{"compound": "a-Si₃N₄ surface model with 4.3 NH₂ sites and 4.3 NH sites per nm²", "system": "etch step (*N)SiF3 + HCl(g) → *NH + SiClF3(g) (HCl breaking the last Si-N back bond; once the site has reacted with 2 HF), at the silicon atom originally bound to fluorine at 1.58, 1.58 and 1.58 Å and to nitrogen at 1.67 Å, with the 1.67 Å bond being cleaved, 1.16 nm² slab model", "method": "HSE06-D3(BJ)//r²SCAN+rVV10", "remark": "its edge-sharing tetrahedra may be unusually reactive; one patch of a glass that a learned potential made; one site of one small amorphous model; the surface is metastable, as it has a lower form", "calculated Eg (thin slab with surface states, after the step, any gaseous product desorbed) [eV]": 4.24, "top of the slab's occupied states relative to vacuum at the end of the step, with any evolved gas removed [eV]": -5.09, "lowest unoccupied eigenvalue of the reacted slab, referenced to the vacuum level, with no gas-phase products present [eV]": -0.85}
{"compound": "gas-phase reaction NiMe2(tmeda) → NiMe2 + tmeda", "system": "tmeda: tetramethylethylenediamine", "method": "a collision-limit estimate on ωB97M(2)//PBE0-D3(BJ)", "remark": "not checked against measurements; far from the other functionals; a ground state's spin is unsure", "upper bound on log10(k∞/s⁻¹) at 200 °C": -10.0, "upper bound on log10(k∞/s⁻¹) at 300 °C": -4.6, "upper bound on log10(k∞/s⁻¹) at 400 °C": -0.9}
{"compound": "Ge", "space_group": "Fd-3m", "system": "in tension along [111], other stresses relaxed", "method": "r²SCAN", "initial modulus of elasticity [GPa]": 152}
{"compound": "Al(CH3CH(CH2)CH3)F2 adsorbed on Al-terminated Al3Ta(110)", "method": "rev-vdW-DF2", "remark": "this method missed its lab check on binding energies", "harmonic Gibbs free energy of adsorption at 10 Pa and 200 °C [eV]": -0.85, "harmonic Gibbs free energy of adsorption at 10 Pa and 300 °C [eV]": -0.56, "harmonic Gibbs free energy of adsorption at 10 Pa and 400 °C [eV]": -0.27}
{"compound": "low-density amorphous InGaZnO₄ (4.75 g/cm³)", "system": "O atom (bonded to 4 Zn; 3.66 Å from the defect) at interstitial H (charge -1; as a hydroxyl; nearest metals Zn at 2.3 Å, Ga at 2.3 Å, In at 2.6 Å, In at 2.8 Å and In at 2.8 Å)", "method": "HSE06 on r²SCAN geometries", "remark": "such values missed their lab check; a learned potential made the glass; it may ionize in a larger cell; metals trap two of the electrons, and in HSE06 such forms are almost never as stable as charge +1; includes a lasting rearrangement of the glass", "¹⁷O quadrupole coupling C_Q (eQV_zz/h) [MHz]": -2.53}
{"compound": "BF* → B* + F* on B-precovered Mo(321) (23.4 B atoms/nm²)", "system": "1.11 nm² of surface per periodic cell", "method": "r²SCAN+rVV10//rev-vdW-DF2", "remark": "the same calculation in rev-vdW-DF2 missed its lab check on clean surfaces' barriers; the layer has a lower arrangement that the search missed", "energy barrier for the surface reaction from the adsorbed initial state [eV]": 1.19, "transition-state energy relative to that on the clean surface, both referenced to the gas phase [eV]": 0.96}
{"compound": "diamond cubic Si", "space_group": "Fd-3m", "system": "interstitial Ti, charge +2, spin 1, about C3v symmetry, nucleus: Ti with 10 Si at 2.48 to 2.81 Å, part of the defect and with the most spin", "method": "HSE06", "remark": "transition-metal guests' couplings missed their lab check; the orbital term is left out, and may be large", "axial component of the ⁴⁷Ti hyperfine tensor, (A∥ − a_iso)/2 [MHz]": 2.72}
{"compound": "homogeneous gas-phase protolytic reaction between TaCl₅ and HCOOH producing Ta(HCOO)Cl₄ and HCl", "method": "CCSD(T)//ωB97X-D3(BJ)", "remark": "the same calculation in ωB97M-V missed its lab check on activation energies; its basis overbinds saddles with such heavy atoms, so the barrier is probably too low", "ΔH‡(298 K) relative to separated reactants on the singlet surface [kJ mol⁻¹]": -7.4}
{"compound": "the gas-phase ion-pair formation e⁻ + PO(OMe)2 → PO(OMe)⁻ + OCH3⁺ (rearranged) + e⁻", "method": "B2GP-PLYP-D3(BJ)//ωB97X-D3(BJ)", "remark": "not checked against measurements", "thermochemical threshold at 0 K [eV]": 8.81}
{"compound": "gaseous SiHF2⁺", "system": "singlet, cation of: difluorosilyl radical", "method": "ωB97X-D3(BJ)", "harmonic frequency ω_1 (of 6 modes, lowest first) [cm⁻¹]": 328, "harmonic frequency ω_2 (of 6 modes, lowest first) [cm⁻¹]": 579, "harmonic frequency ω_3 (of 6 modes, lowest first) [cm⁻¹]": 774, "harmonic frequency ω_4 (of 6 modes, lowest first) [cm⁻¹]": 978, "harmonic frequency ω_5 (of 6 modes, lowest first) [cm⁻¹]": 1168, "harmonic frequency ω_6 (of 6 modes, lowest first) [cm⁻¹]": 2394}
{"compound": "gaseous GaMe(OSiH3)⁻", "system": "singlet, anion of: methyl(siloxo)gallium", "method": "ωB97X-D3(BJ)", "Hirshfeld charge on Ga [e]": -0.05, "Hirshfeld (stockholder) charge of the coordinated methyl group [e]": -0.37, "Hirshfeld charge on the siloxo ligand [e]": -0.57}
{"compound": "a-SiO₂ functionalized with OH at 4.1 groups/nm²", "system": "C atom (in a molecule with no bond to the surface; bonded to 3 H and O) of intact adsorbed SiMe3(OMe), coverage 0.69 × 10¹⁴ cm⁻²", "method": "r²SCAN ΔSCF on r²SCAN+rVV10 geometries", "remark": "not checked against measurements; one small patch, and a learned potential made the glass; the surface is metastable, as it has a lower form", "core-level C 1s binding-energy shift (relative to C bonded to 3 H and O in gaseous SiMe3(OMe)) [eV]": -0.39, "initial-state part of the C 1s shift (relative to C bonded to 3 H and O in gaseous SiMe3(OMe)) [eV]": 0.53, "final-state (screening) part of the C 1s shift (relative to C bonded to 3 H and O in gaseous SiMe3(OMe)) [eV]": -0.92}
{"compound": "H atom loss from gas-phase TeHCl⁻ to give TeCl⁻", "method": "ωB97M-V//ωB97X-D3(BJ)", "remark": "not checked against measurements", "ΔE_diss(0 K) [eV]": 1.95}
{"compound": "amorphous multicomponent oxide with In, Ga and Zn cations in a mole ratio of 2:3:1", "system": "O atom (neighbours Ga at 1.96 Å (which has 4 O), Ga at 2.00 Å (5 O), Zn at 2.01 Å (4 O), In at 2.31 Å (6 O); 2.58 Å from the defect) at interstitial H (charge 0; as H on metal; nearest metals Zn at 1.9 Å, Zn at 1.9 Å, In at 2.8 Å, In at 3.0 Å and Ga at 3.2 Å)", "method": "r²SCAN", "remark": "a learned potential made the glass; this form is never the stable one in HSE06", "¹⁷O isotropic hfcc [MHz]": -28.4, "¹⁷O hyperfine principal value (smallest in magnitude) [MHz]": -13.9, "¹⁷O HFC tensor principal value of intermediate magnitude [MHz]": -14.2, "¹⁷O hyperfine coupling Azz (largest-magnitude principal value) [MHz]": -57.2}
{"compound": "gaseous LaCl2(SMe)", "system": "name: dichloro(methanethiolato)lanthanum", "method": "B2GP-PLYP-D3(BJ)//ωB97X-D3(BJ)", "remark": "not checked against measurements", "ionisation energy (vertical) [eV]": 9.17, "adiabatic ionization potential with rearrangement of the cation [eV]": 8.28, "vertical electron affinity [eV]": 1.20, "adiabatic electron affinity EA_ad [eV]": 1.31, "anion VDE [eV]": 1.38}
{"compound": "(3 NH₂ + 1 NH₃) per 4 top Al atoms on AlN(0001)", "system": "reaction MoO2Br2 → MoO2Br2* (in which the surface's N-H bond parts), cell footprint 1.00 nm²", "method": "r²SCAN+rVV10", "remark": "this method missed its lab check on barriers; the polar slab has an unscreened field", "transition-state energy referenced to the reactants at infinite separation [eV]": -0.03}
{"compound": "first transition state in the aqueous cleavage of the Si-O bond of Si(OH)F2-OSiH3 (a cluster model of SiO2) by water (helped by H2PO4⁻)", "system": "3 further explicit waters, etchant at 1 mol/L, associative path; at this point: Si-O forms", "method": "ωB97M-V/SMD//B3LYP-D4", "Wiberg bond index of the Si–O bond to the leaving group": 0.72, "partial charge on the central Si from IAO population analysis [e]": 2.00, "IAO charge on the leaving O [e]": -1.02, "WBI(Si–O, forming)": 0.24}
{"compound": "zircon-type HfSiO₄", "system": "B-for-Si substitution, charge +1, spin 1, about C2v symmetry, nucleus: Hf with 8 O at 2.05 to 2.32 Å, 2.32 Å from the atom with the most spin, mean of 2 alike", "method": "HSE06", "remark": "a lower, rearranged state exists; the isotropic part lacks core polarization", "principal component of A(¹⁷⁷Hf) with the smallest absolute value [MHz]": -5.05, "¹⁷⁷Hf principal hyperfine coupling constant (middle by magnitude) [MHz]": -5.14, "hafnium-177 hyperfine interaction tensor eigenvalue farthest from zero [MHz]": -6.13}
{"compound": "(321) twin boundary in θ-CuAl2", "method": "PBEsol", "remark": "not checked against measurements", "grain boundary energy per unit area [J/m^2]": 0.421}
{"compound": "gas-phase dissociative ionization e⁻ + NEt3 → CH3CH2N(CH2CH2)CH2CH3⁺ (rearranged) + H + 2 e⁻", "system": "parent molecule: triethylamine", "method": "B2GP-PLYP-D3(BJ)//ωB97X-D3(BJ)", "remark": "this method's mean absolute error is over its lab check's limit", "thermochemical threshold at 0 K [eV]": 8.54}
{"compound": "gas-phase dissociation BH3(NMe3)⁺ → BH3⁺ + NMe3", "method": "ωB97M-V//ωB97X-D3(BJ)", "remark": "not checked against measurements", "ΔE_diss(0 K) [eV]": 4.64}
{"compound": "gas-phase reaction cyclo[C(CH3)(SiI3)CHCHCHCH] → cyclo[C(CH3)(SiI2)CHCHCHCH] + I", "method": "a collision-limit estimate on CCSD(T)//PBE0-D3(BJ) with Lindemann falloff", "remark": "not checked against measurements", "log10 of an upper bound on the rate constant in s⁻¹ at 300 °C, in 100 Pa of N₂": -9.4}
{"compound": "pristine C54 TiSi₂(001)", "system": "C atom (in C2H6In; bonded to 3 H and In, and to Ti of the surface) of reacted InMe3 (split into C2H6In (on Si and Ti) and CH3 (on Si)), coverage 0.64 × 10¹⁴ cm⁻²", "method": "PBEsol ΔSCF on r²SCAN+rVV10 geometries", "remark": "its lab check passed, but had no case like this; the thin slab distorts; the surface is metastable, as it has a lower form; other products may be lower", "C 1s core-level binding energy (CLBE, Fermi-level reference, aligned to one measured peak) [eV]": 284.02}
{"compound": "amorphous silicon nitride with excess silicon and 13 at.% incorporated H (SiN:H, simulated as Si₅₂N₅₆H₁₆)", "system": "reaction Si-Si + HF → Si-F + H-Si of one molecule with one Si-Si bond, for the bond with the lowest-lying transition state identified", "method": "r²SCAN+rVV10", "remark": "barely checked against measurements; the glass is a bond-switching model; probably about 0.2 eV too low, to judge by coupled cluster on molecules", "barrier to reaction from the molecule's energetically most favourable state beside the bond [eV]": 0.95}
{"compound": "anatase phase of TiO₂", "system": "-1% biaxially strained (100) film, Imma structure", "method": "HSE06 on r²SCAN+rVV10 geometries", "remark": "not checked against measurements", "calculated VBM–CBM gap [eV]": 3.67}
{"compound": "bare (0001) face of ruthenium", "system": "tricarbonyl(trimethylenemethane)ruthenium adsorbed on a full inhibitor layer of hexanethiol (bound by HexSH → C6H13S* + ½ H2; 5.7 per nm²), surface cell area 1.57 nm², p = 10 Pa", "method": "transition-state theory on optB88-vdW//r²SCAN+rVV10", "remark": "not checked against measurements; with estimated vibrations", "log10 of the equilibrium fractional coverage of the molecular (non-dissociated) precursor state at 250 °C, ignoring its reactions": -10.5}
{"compound": "gas-phase reaction Al(C2H5)2(MeCp) → Al(C2H5)(MeCp)(CH2) + CH3", "method": "ωB97M(2)//PBE0-D3(BJ)", "remark": "not checked against measurements", "ΔH_298K of reaction [kJ mol⁻¹]": 349.5}
{"compound": "gas-phase reaction GaH2Et → GaHEt + H", "method": "CCSD(T)//PBE0-D3(BJ)", "remark": "not checked against measurements", "BDE_298 [kJ mol⁻¹]": 339.6}
{"compound": "gaseous YCl2Br", "system": "name: bromodichloroyttrium", "method": "ωB97M-V//ωB97X-D3(BJ)", "remark": "not checked against measurements", "ionisation energy (vertical) [eV]": 10.89, "adiabatic IE [eV]": 10.17, "vertical electron affinity [eV]": 1.37, "adiabatic electron affinity EA_ad [eV]": 1.51, "anion VDE [eV]": 1.65}
{"compound": "capture of a free electron by vapor-phase AsH₂(CF₃) with dissociation to AsH₂⁻ + CF₃", "method": "B2GP-PLYP-D3(BJ)//ωB97X-D3(BJ)", "remark": "not checked against measurements", "thermochemical threshold at 0 K [eV]": 1.51}
{"compound": "substitutional Br at a site 3.9 Å below the Pd(100) surface", "method": "RPBE on rescaled rev-vdW-DF2 geometries", "remark": "the same calculation in rev-vdW-DF2 missed its lab check on pure metals", "reaction energy for substituting Br for Pd, consuming HBr(g) and yielding ½ H₂(g) and Pd(s) [eV]": 1.89}
{"compound": "WSi2", "system": "step along [1-10] on the (110) surface, C11b structure, unreconstructed, one layer high, from the vicinal (2 2 -1) surface with terraces 15.6 Å wide, third lowest-energy edge termination in PBEsol at midway chemical potentials, whose least coordinated atom is W with 5 neighbours, with 1 fewer Si atom per period than the crystal and its terraces would have", "method": "LDA on rescaled PBEsol geometries", "remark": "the same calculation in r2SCAN+rVV10 missed its lab check; the unreconstructed terrace may be unstable against steps", "E_step per period (μ halfway between the pure-element limits) [meV]": 1885, "step formation energy β per unit length (chemical potentials halfway between the elemental limits) [meV/Å]": 417.4, "step energy per repeat unit under W-rich conditions (Δμ_W = 0 relative to elemental W) [meV]": 1561, "step energy per repeat unit under Si-rich conditions (Δμ_Si = 0 relative to elemental Si) [meV]": 2209}